With DFT-r2SCAN, we obtain for V$_5$Co$_2$Ir (space group P$\bar{4}$m2, No. 115) a ΔE$_f$ of -0.27 eV atom⁻¹. Calculations on SbAsP$_2$Se$_6$ (space group P1, No. 1) with vdW-DF-cx yield a ΔE$_f$ of -0.08 eV atom⁻¹. Calculations on SbPO$_4$ (space group Fddd, No. 70) with DFT-r2SCAN yield a ΔE$_f$ of -1.98 eV atom⁻¹. With r²SCAN+D3, we obtain for Sb$_3$O$_6$TeCl (space group Cm, No. 8) a ΔE$_f$ of -1.29 eV atom⁻¹. With r²SCAN+rVV10, we obtain for LiH$_6$AsO$_6$ (space group P3, No. 143) a ΔE$_f$ of -1.30 eV atom⁻¹. With DFT-r2SCAN, we obtain for palmierite-type Sr$_3$V$_2$O$_8$ a ΔE$_f$ of -3.12 eV atom⁻¹. With DFT-r2SCAN, we obtain for CsBeAlF$_6$ (space group P2$_1$/m, No. 11) a ΔE$_f$ of -3.58 eV atom⁻¹. With DFT-r2SCAN, we obtain for Li$_2$CaCr$_2$O$_8$ (space group P$\bar{3}$, No. 147) a ΔE$_f$ of -2.30 eV atom⁻¹. Calculations on Sc$_2$OsRh (space group Fm$\bar{3}$m, No. 225) with DFT-r2SCAN yield a ΔE$_f$ of -0.74 eV atom⁻¹. Calculations on La$_3$CrN$_3$ (space group P6$_3$/m, No. 176) with DFT-r2SCAN yield a ΔE$_f$ of -1.20 eV atom⁻¹. Calculations on Rb$_2$K$_2$PtH$_4$ (space group I4/mmm, No. 139) with r²SCAN+rVV10 yield a ΔE$_f$ of -0.32 eV atom⁻¹. Calculations on LaNi2Al5 (space group Immm) with DFT-PBE yield a ΔE$_f$ of -0.60 eV atom⁻¹. Calculations on PmPtBi (space group F$\bar{4}$3m, No. 216) with DFT-r2SCAN yield a ΔE$_f$ of -1.17 eV atom⁻¹. With r²SCAN+U, we obtain for MnFeO2(OH)2 (space group P21) a ΔE$_f$ of -1.57 eV atom⁻¹. Calculations on Ti$_2$OsSi (space group F$\bar{4}$3m, No. 216) with DFT-PBE yield a ΔE$_f$ of -0.50 eV atom⁻¹. Calculations on TiOsSi (space group P$\bar{6}$2m, No. 189) with DFT-PBE yield a ΔE$_f$ of -0.71 eV atom⁻¹.